Computed values

## CaPdSi (P21/c)
PBEsol results
electron-phonon-coupling-weighted log-average phonon energy: 14.7 meV
clean-limit London penetration depth: 80 nm
superconducting coherence length in the clean limit: 615 nm
λ⟨ω²⟩: 196 meV²

## orthorhombic zinc silicon nitride
r2SCAN results
largest eigenvalue of κ_lat (r2SCAN, phonon BTE, T = 300 K): 60.26 W/(m·K)

## CsDyBeTe₃ (Cmcm)
r2SCAN results
aa component of the lattice thermal conductivity tensor at 300 K (BTE with r2SCAN force constants): 1.34 W/(m·K)
b-axis κ_l at T = 300 K obtained by solving the BTE with the r²SCAN functional: 0.35 W/(m·K)
lattice thermal conductivity along [001] at 300 K obtained by solving the BTE with r2SCAN force constants: 0.73 W/(m·K)
cutoff MFP giving half of the total lattice thermal conductivity at 300 K by the BTE with the r2SCAN meta-GGA: 8.6 nm
average lattice thermal conductivity κ_L at 300 K without isotope scattering (Boltzmann transport equation, r2SCAN): 0.81 W/(m·K)
4-phonon to total scattering rate ratio for heat-carrying modes (phonon BTE, r2SCAN, 300 K): 13.5 %

## wurtzite magnesium selenide (P6₃mc)
strained cells' levels (r²SCAN, without spin-orbit coupling) results
valence-band deformation potential: 2.9 eV

## Zr₃GeO₈ (P4̄3m)
DD-r²SCANH with spin-orbit coupling results
theoretical E_g: 6.42 eV

## SrRh₂Ge₂ (I4/mmm)
r2SCAN results
theoretical density: 7.63 g/cm³
formation energy with respect to competing phases: -110 meV per atom
atomization energy per atom: 4.93 eV/atom
density of states at the Fermi energy: 0.26 per eV per atom

## In₃SnO₆ (R3̄)
phonons alone in PBEsol, at 300 K results
300 K mean free path of conduction electrons: 22.5 nm

## orthorhombic dicalcium silicide
r2SCAN results
aa component of the lattice thermal conductivity tensor at 300 K (BTE with r2SCAN force constants): 2.23 W/(m·K)
b-axis κ_l at T = 300 K obtained by solving the BTE with the r²SCAN functional: 2.54 W/(m·K)
lattice thermal conductivity along [001] at 300 K obtained by solving the BTE with r2SCAN force constants: 2.50 W/(m·K)
cutoff MFP giving half of the total lattice thermal conductivity at 300 K by the BTE with the r2SCAN meta-GGA: 12.9 nm
average lattice thermal conductivity κ_L at 300 K without isotope scattering (Boltzmann transport equation, r2SCAN): 2.45 W/(m·K)
4-phonon to total scattering rate ratio for heat-carrying modes (phonon BTE, r2SCAN, 300 K): 7.1 %

## Hg₃SeS₂ (Cc), temperature: 300
Boltzmann equation in the hybrid HSE06 results
average phonon broadening relative to mode frequency at 300 K from the BTE with the HSE06 hybrid functional: 7.09 %

## Ti₃SiO₈ (P4̄3m), temperature: 300
HSE06 results
phonon thermal conductivity along c at 300 K from Boltzmann transport calculations with the HSE06 hybrid functional: 3.51 W/(m·K)

## BaMg₅Bi₄ (P3̄m1)
r2SCAN results
bulk modulus K: 38 GPa

## antiperovskite Ce₃AlN
r2SCAN results
remark: the magnetic order is undecided
maximum atomic magnetic moment μ_max: 0.79 μB
volume magnetization μ_0M: 0.00 T
modulus of the electron spin polarization P(E_F): 0.00 %
magnetic energy difference ΔE = E_other − E_FM (lowest-energy other order): 0.0 meV per magnetic atom